MgHgSi2As4 in I-4, (101) surface, ending in half a plane of Hg over As, from the bulk band edges by r2SCAN meta-GGA -> ionization potential 5.15 eV
Li3Ba2TaN4 (001) surface in C2/c, terminated by Li over BaN, from the bulk band edges by HSE06 hybrid DFT -> ionization potential 3.39 eV
NiMn4O8 (100) surface in C2/m, terminated by O over NiMn2O2, from the bulk band edges by r2SCAN+U -> ionization potential 5.75 eV
SrCu2GeS4 (10-10) surface in P3221, terminated by S over Ge, from the bulk band edges by r2SCAN meta-GGA -> ionization potential 4.93 eV
Rb6HgSe4 in P63mc, (10-10) surface, ending in 2 Rb over Se, from the bulk band edges by r2SCAN+rVV10 -> ionization potential 3.45 eV
NaAlF4 (sodium aluminum tetrafluoride) in Cmcm, (001) surface, terminated by a half-occupied layer of F over NaAlF, from the bulk band edges by r2SCAN meta-GGA -> ionization potential 10.27 eV
Ca2BN2F (100) surface in Pnma, terminated by Ca over F, from the bulk band edges by r2SCAN meta-GGA -> ionization potential 3.19 eV
Sr2ZnBiN in P21/m, (001) surface, ending in Sr over Bi, from the bulk band edges by r2SCAN+rVV10 -> ionization potential 2.45 eV